crystal, symmetry, case, functional, remark, result
CaGeN2, I-42d, "(100) surface, ending in N over half a plane of N and Ca2Ge2", DFT (r2SCAN), -, occupied surface-state energy relative to the VBM 1.39 eV; E_CBM − ESS (lowest unoccupied surface state) 1.75 eV; mean in-plane tensile surface stress 0.5 N/m
SrP2O6, P21/c, "(011) surface, ending in half a plane of O over O, PO, half a plane of O and O", DFT (r2SCAN), -, occupied surface-state energy relative to the VBM 1.62 eV; mean in-plane tensile surface stress 0.3 N/m
cubic Y₂ZnSe₄ (110) surface, Fd3̄m, a half-occupied layer of YSe₂ termination above YZnSe₂, r2SCAN+rVV10, -, occupied surface-state energy relative to the VBM 0.36 eV; mean in-plane tensile surface stress -0.1 N/m
SrCa4Se5, C2/m, "(010) surface, ending in SrCa4Se5 over SrCa4Se5", r2SCAN+rVV10, -, occupied surface-state energy relative to the VBM 0.52 eV; mean in-plane tensile surface stress 0.6 N/m
calcite-type NaNO₃ (101̄4) surface, -, O termination above NaNO, DFT (r2SCAN), -, occupied surface-state energy relative to the VBM 0.18 eV; mean in-plane tensile surface stress 0.3 N/m
orthorhombic BaAl₄O₇ (100) surface, Pnma, 2 O termination above BaAl₂O, DFT (r2SCAN), -, occupied surface-state energy relative to the VBM 2.03 eV; mean in-plane tensile surface stress -1.7 N/m
β-CaCr₂O₄ (101) surface, -, O termination above O and Cr, r2SCAN+U, -, occupied surface-state energy relative to the VBM 0.85 eV; E_CBM − ESS (lowest unoccupied surface state) 1.33 eV; mean in-plane tensile surface stress 0.1 N/m
BaVOF4, Fdd2, "(010) surface, ending in F over OF", r2SCAN+U, -, occupied surface-state energy relative to the VBM 0.13 eV; mean in-plane tensile surface stress 0.5 N/m
DyFeO₃ orthoferrite (121) surface, -, "O termination above 2 O, O and O", r2SCAN+U, 4f levels left out, occupied surface-state energy relative to the VBM 0.52 eV; mean in-plane tensile surface stress 1.4 N/m
low-temperature Ag₇PS₆ argyrodite (110) surface, -, AgS₂ termination above 2 Ag, DFT (r2SCAN), -, occupied surface-state energy relative to the VBM 0.19 eV; mean in-plane tensile surface stress -0.1 N/m
triclinic Sr₂V₂O₇ (010) surface, -, O termination above 2 O, DFT (r2SCAN), -, occupied surface-state energy relative to the VBM 0.40 eV; mean in-plane tensile surface stress 0.5 N/m
cubic Cs₂LiLuCl₆ (111) surface, Fm3̄m, a half-occupied layer of Li termination above CsCl₃, r2SCAN+rVV10, -, occupied surface-state energy relative to the VBM 0.27 eV; mean in-plane tensile surface stress -0.2 N/m
rhombohedral Rb₃Cr(OH)₆ (101̄4) surface, R3̄c, "H termination above Rb₀.₅OH₂ (out of RbO₂H₂), Rb₀.₅O (out of RbO₂H₂), O and RbCr", r2SCAN+U, -, occupied surface-state energy relative to the VBM 0.27 eV; E_CBM − ESS (lowest unoccupied surface state) 0.38 eV; mean in-plane tensile surface stress 0.0 N/m
CaV2O6, C2/m, "(20-1) surface, ending in O over V", DFT (r2SCAN), -, occupied surface-state energy relative to the VBM 0.37 eV; mean in-plane tensile surface stress 0.1 N/m
AgRh(SO4)2, C2/m, "(101) surface, ending in O over 3 O", DFT (r2SCAN), -, occupied surface-state energy relative to the VBM 0.19 eV; E_CBM − ESS (lowest unoccupied surface state) 0.78 eV; mean in-plane tensile surface stress 0.9 N/m
monoclinic K₂Be(SeO₄)₂·2H₂O (011) surface, P2₁/c, OH termination above O, DFT (r2SCAN), -, occupied surface-state energy relative to the VBM 0.65 eV; mean in-plane tensile surface stress 0.1 N/m
rhombohedral VSiF₆ (101̄4) surface, R3̄, F termination above F and VSiF₂, r2SCAN+U, -, occupied surface-state energy relative to the VBM 0.26 eV; E_CBM − ESS (lowest unoccupied surface state) 1.64 eV; mean in-plane tensile surface stress 0.5 N/m
Cs2ZnCl4, Pnma, "(001) surface, ending in Cs over 2 Cl", r2SCAN+rVV10, -, occupied surface-state energy relative to the VBM 0.16 eV; mean in-plane tensile surface stress 0.1 N/m
orthorhombic InMoO₄ (111) surface, Cmmm, O termination above O and InMo, r2SCAN+U, -, occupied surface-state energy relative to the VBM 0.18 eV; mean in-plane tensile surface stress 1.1 N/m
orthorhombic Hf₂ZrN₄ (011) surface, Cmcm, "N termination above N, Hf, N, Zr and Hf", DFT (r2SCAN), -, occupied surface-state energy relative to the VBM 0.16 eV; mean in-plane tensile surface stress 0.2 N/m
monoclinic Y₂MgMnO₆ (311̄) surface, C2/m, 2 O termination above O, r2SCAN+U, -, occupied surface-state energy relative to the VBM 0.39 eV; E_CBM − ESS (lowest unoccupied surface state) 0.87 eV; mean in-plane tensile surface stress 0.8 N/m
MnCN2, R-3m, "(01-12) surface, ending in N over MnC", DFT (r2SCAN), -, occupied surface-state energy relative to the VBM 0.21 eV; mean in-plane tensile surface stress 0.5 N/m
perovskite GdScO₃ (121) surface, -, "O termination above 2 O, O and O", DFT (r2SCAN), -, occupied surface-state energy relative to the VBM 0.41 eV; mean in-plane tensile surface stress 0.8 N/m
monoclinic YSc₃O₆ (301̄) surface, P2₁/m, 2 O termination above O, DFT (r2SCAN), -, occupied surface-state energy relative to the VBM 0.34 eV; mean in-plane tensile surface stress 1.4 N/m
tetragonal Ca₂MgSi₂O₇ (100) surface, P4̄2₁m, O termination above Ca, DFT (r2SCAN), -, occupied surface-state energy relative to the VBM 1.16 eV; E_CBM − ESS (lowest unoccupied surface state) 0.12 eV; mean in-plane tensile surface stress 0.8 N/m
KTlBr4, Pnna, "(101) surface, ending in Br over Tl, Br, Br, Br and K", r2SCAN+rVV10, -, occupied surface-state energy relative to the VBM 0.34 eV; mean in-plane tensile surface stress 0.1 N/m
spinel MgRh₂O₄ (110) surface, -, "a half-occupied layer of O termination above a half-occupied layer of Rh, a half-occupied layer of O and MgRhO₂", DFT (r2SCAN), -, occupied surface-state energy relative to the VBM 0.38 eV; E_CBM − ESS (lowest unoccupied surface state) 0.98 eV; mean in-plane tensile surface stress 0.3 N/m
high-temperature monoclinic BiPO₄ (010) surface, -, O termination above BiPO₂, DFT (r2SCAN), -, occupied surface-state energy relative to the VBM 0.27 eV; mean in-plane tensile surface stress 1.1 N/m
monoclinic C₁₂H₁₄N₂NiO₄ (101̄) surface, C2/c, "a half-occupied layer of H termination above 0.5 H (out of C₂H), a half-occupied layer of H, a half-occupied layer of N, a half-occupied layer of C, a half-occupied layer of CH, a half-occupied layer of H, a half-occupied layer of H, H, H, a half-occupied layer of CH, a half-occupied layer of C, a half-occupied layer of N, a half-occupied layer of H, C₂H₀.₅ (out of C₂H), O, a half-occupied layer of H and O", r2SCAN+rVV10, -, occupied surface-state energy relative to the VBM 0.39 eV; E_CBM − ESS (lowest unoccupied surface state) 0.49 eV; mean in-plane tensile surface stress -0.1 N/m
orthorhombic InSb(P₂O₇)₂ (010) surface, Pna2₁, O termination above O and PO, DFT (r2SCAN), -, occupied surface-state energy relative to the VBM 1.46 eV; E_CBM − ESS (lowest unoccupied surface state) 0.81 eV; mean in-plane tensile surface stress 1.2 N/m
triclinic Cs₂H₂SiP₄O₁₄ (101̄) surface, P1̄, "H (out of HP) termination above O, Cs, O, P (out of HP) and O", DFT (r2SCAN), -, occupied surface-state energy relative to the VBM 0.11 eV; mean in-plane tensile surface stress 0.3 N/m
LaCuMgSe3, P21/m, "(101) surface, ending in Se over Mg", DFT (r2SCAN), -, occupied surface-state energy relative to the VBM 0.33 eV; mean in-plane tensile surface stress -0.7 N/m